DFT results

Formula & Space group & Theory & Polar optical phonon (POP) fraction of intrinsic hole scattering at 600 K [%] & AMSET peak σS² along the most favorable axis divided by σS² along the least favorable axis at equal p-type doping and 600 K & Peak thermoelectric power factor (PF) for holes along the most favorable axis calculated with AMSET at 600 K [μW/(cm K²)] & Hole conductivity σ$_{p}$ from AMSET (10¹⁹ holes/cm³, 600 K) [S/cm] & Hole mobility at p = 10¹⁹ cm⁻³ and 600 K (AMSET) [cm²/(V s)] \\
\hline
InO & I4/mmm, #139 & AMSET without the carriers' screening of phonons (r2SCAN's bands fitted to HSE06's, with spin-orbit coupling) & 95 & 12.5 & 23.0 & 25 & 16 \\